As1 In1 (space group Pa-3), (001) slab, 11.1 Å thick; GGA-PBE; valence band maximum below the vacuum level: 4.75 eV; vs expt.: As1 In1 (F-43m): ionisation energy = 5.31 eV (photothreshold)
Ge1 N2 O1 Si1 (space group P21), S_N (next to 2 Ge and 1 Si), 12.5% S doping; HSEsol; calculated widest band gap in the vicinity of the Fermi level: 2.026 eV; calculated E_LUMO − E_HOMO: 1.455 eV; total spin magnetic moment of the cell: 1 Bohr magnetons; max. atomic spin moment ms: 0.318 Bohr magnetons
Al5 Ti3 (space group Pmmm), Sn_Al (site 1 of 4), 1/20 substitution; GGA-PBEsol; substitution energy E_sub: 0.15 eV
B2 SrCd, In_Cd, 12.5% In doping; GGA-PBEsol; lattice constant a: 3.980 Å; mean distance between the dopant and its 8 nearest neighbours: 3.445 Å; atomic volume change ΔΩ/Ω0: 0.101 %
SrC2-I, Y_Sr, 1/8 substitution; r2SCAN+rVV10 (remark: doubtful: the moment doesn't fit the electron count, so bands are partly filled on this k-mesh); total spin magnetic moment of the cell: 0.547 Bohr magnetons; max. atomic spin moment ms: 0.037 Bohr magnetons
SnGe3 (space group R3m); GGA-PBEsol; DOS within ~0.4 eV of EF: 0.084 states/eV per atom
Ge1 Nb1 Si5 W2 (space group Cm), neutral V_Si (site 5 of 5), supercell of 27 atoms; r²SCAN; DOS within ~0.4 eV of EF: 0.330 states/eV per atom
Ga3PAs2 (space group Imm2), (010) surface, 11.8 Å film; MACE-MPA-0 (machine-learned potential); surface energy σ: 0.58 J/m^2